1. an extra Zn atom in silicon-rich hydrogenated amorphous silicon nitride (SiN:H) with 13% H, charge +2, Fermi level at mid-gap, mean over cells' lowest sites: DD-PBE0 on r²SCAN geometries (remark: not checked against measurements; the glass is a bond-switching model; the glass settled further in some cells) solution energy relative to a free Zn atom 1.46 eV
2. H-passivated Si(100)-(2×1), each dimer atom bonded to one H, reaction Si-H* + SiCl4 → Si-SiCl3* + HCl (ligand exchange on a hydrogen-ended surface), lateral cell area of 1.18 nm²: transition-state theory on rev-vdW-DF2//r²SCAN+rVV10 (remark: not checked against measurements) log10 of the reaction rate per free site in s⁻¹ from the gas at 1 Torr and 100 °C -18.9, log10 of the reaction rate per free site in s⁻¹ from the gas at 1 Torr and 200 °C -14.4, log10 of the reaction rate per free site in s⁻¹ from the gas at 1 Torr and 300 °C -11.5, log10 of the reaction rate per free site in s⁻¹ from the gas at 1 Torr and 400 °C -9.4, log10 of the rate constant in s⁻¹ from the adsorbed state at 100 °C -11.3, log10 of the rate constant in s⁻¹ from the adsorbed state at 200 °C -6.2
3. (2×2)-O/Ru(0001) (0.25 ML, hcp hollow), surface Ru atom (bonded to 9 Ru, and to F of the adsorbate; 1.2 Å below the adsorbate-free surface's top heavy atom) beside intact adsorbed BF3, θ = 0.99 nm⁻²: RPBE ΔSCF on r²SCAN+rVV10 geometries (remark: its lab check passed, but had no case like this) Ru 3d5/2 binding energy (referenced to the Fermi level, calibrated to one measured line) 279.68 eV, XPS chemical shift of Ru 3d5/2 from the substrate component -0.32 eV
4. amorphous TiO2 with 4.1 OH per nm², butylphosphonic acid adsorbed, 1.46 nm² cell: r²SCAN+rVV10 (remark: one patch of a glass that a learned potential made) dipole moment change per cell upon adsorption (positive end outward = positive) 0.20 e Å, zero-point correction to the adsorption energy, ΔE_ZPE 0.09 eV, ΔS_ads^harm at 250 °C, 1 bar -250 J/(mol K)
5. aqueous cleavage of the Si-O bond of Si(OH)-O at a corner of the prism Si6O9, on the edge between its two triangles, whose other corners bear H (a cluster model of SiO2) by F⁻, plus 3 explicit H2O, etchant conc. 1 M, proceeding associatively: LC-ωPBE-D3(BJ)/SMD//B3LYP-D4 (remark: this method missed its lab check) Gibbs free energy of the reactant complex relative to the separated reactants at 25 °C 17.0 kJ mol⁻¹, Gibbs free energy of the first transition state (Si-F bond formation) relative to the separated reactants at 25 °C 46.2 kJ mol⁻¹, free energy of the adduct intermediate relative to the isolated reactants at 25 °C 21.6 kJ mol⁻¹, ΔG of TS2 vs. separated reactants (Si–O cleavage, 25 °C) 71.7 kJ mol⁻¹, G(product complex) − G(separated reactants) at 25 °C 26.6 kJ mol⁻¹
6. SiHF3–MoSi2(110) adsorption system (tetragonal substrate, molybdenum/silicon surface termination): rev-vdW-DF2 ΔZPE of adsorption -0.04 eV, Bader net charge Q_ads -0.51 e, change in work function due to adsorption of one adsorbate per 1.25 nm² 0.78 eV, largest harmonic frequency of the adsorbed species 1715 cm-1
7. 4H-SiC, F-B pair (F_{C}–B_{C}), 4H polytype, charge +1, spin 1/2, on the quasi-cubic site of C and the quasi-cubic site of C, about C1 symmetry, nucleus: C with 4 Si at 1.84 to 1.89 Å, 1.84 Å from the atom with the most spin: PBEsol on HSE06 geometries (remark: this charge is never the stable one) isotropic HFCC for ¹³C 4.64 MHz, ¹³C anisotropic hyperfine parameter b (A∥ = a + 2b) 3.03 MHz, atomic spin population (Voronoi partitioning) 0.033 electrons
8. non-crystalline InGaZnO4, O atom (bonded to 1 In and 2 Ga; to 1 In, 2 Ga and 1 Zn without the defect; 3.87 Å from the defect) at interstitial H (charge -1; as a hydroxyl; nearest metals Zn at 2.4 Å, Ga at 2.5 Å, Ga at 2.5 Å, In at 2.7 Å and Zn at 3.2 Å): LAK on r²SCAN geometries (remark: such values missed their lab check; a learned potential made the glass; metals trap two of the electrons, and in HSE06 such forms are almost never as stable as charge +1; includes a lasting rearrangement of the glass) oxygen-17 quadrupolar coupling C_Q 3.90 MHz